Computed values

Q: What does r2SCAN meta-GGA give for Ba2Ra4As3I3 (space group P-1)?
A: The E_form is -1.7 eV/atom.

Q: What does DFT-LDA give for Hf2Ti2Ru (space group R-3m, #166) (remark: doubtful: it includes the strain energy of another functional's geometry)?
A: The E_form is -0.3 eV/atom.

Q: What does LAK give for KMgBiBr6 (space group P312, #149)?
A: The E_form is -1.5 eV/atom.

Task: estimate the r2SCAN meta-GGA result for CrAlH6 (space group R-3, #148).
Answer: E_form 0.0 eV/atom

Q: What does DFT (PBEsol) give for Na2MgSiTe4 (space group I-4, #82)?
A: The E_form is -0.6 eV/atom.

Q: What does SOGGA give for HfZr2O (space group Cmmm, #65) (remark: doubtful: it includes the strain energy of another functional's geometry)?
A: The E_form is -1.4 eV/atom.

Task: estimate the AM05 result for CdZnS2 (space group Pmn21) (remark: doubtful: it includes the strain energy of another functional's geometry).
Answer: E_form -0.7 eV/atom

Task: estimate the DFT-LDA result for LaYNiCu (space group Amm2).
Answer: E_form -0.3 eV/atom

Task: estimate the HSE06 hybrid DFT result for BaSe3 (space group Cmcm, #63).
Answer: E_form -1.2 eV/atom

Q: What does PET-MAD-S 1.6 (machine-learned potential) give for MgTaCu2 (space group Pmmm, #47)?
A: The E_form is 0.0 eV/atom.

Task: estimate the DFT (PBEsol) result for Rb3KI8 (space group Cm).
Answer: E_form -1.2 eV/atom

Task: estimate the DFT (PBEsol) result for Ag2GaBSe3S (space group P1, #1).
Answer: E_form -0.3 eV/atom

Q: What does r2SCAN meta-GGA give for Mn2FeGa (space group F-43m, #216)?
A: The E_form is 0.0 eV/atom.

Task: estimate the r2SCAN-L result for AuSiP2 (space group P-4m2).
Answer: E_form -0.1 eV/atom

Task: estimate the LAK result for Ba4As (space group Pm-3m, #221).
Answer: E_form -0.5 eV/atom

Task: estimate the DFT (PBEsol) result for Ti2HfSb (space group P4/mmm, #123).
Answer: E_form -0.4 eV/atom

Q: What does SOGGA11 give for SnSi2Ge4C (space group Pm, #6)?
A: The E_form is 0.3 eV/atom.

Q: What does HSE06 hybrid DFT give for ScPd2Ag (space group P4/mmm)?
A: The E_form is -0.8 eV/atom.

Task: estimate the DFT (PBEsol) result for TiCu2Al (space group Fm-3m, #225).
Answer: E_form -0.3 eV/atom

Task: estimate the HSE06 hybrid DFT result for CaAu2P (space group Cm, #8).
Answer: E_form -0.6 eV/atom

Task: estimate the DFT-LDA result for Sr2ZnPbS4 (space group P2/m).
Answer: E_form -1.5 eV/atom

Task: estimate the rVV10 result for H2InF5 (space group P1, #1).
Answer: E_form -2.0 eV/atom

Task: estimate the PET-OMAD-S (machine-learned potential) result for KAlSe2 (space group I4/mcm).
Answer: E_form -1.1 eV/atom

Task: estimate the vdW-DF3-opt1 result for CsInTe2 (space group I-4m2, #119).
Answer: E_form -0.7 eV/atom